Computed values

* Cs4CdHgBr2 in Amm2: r2SCAN meta-GGA average distance from Cd to its 2 nearest neighbors 2.922 angstrom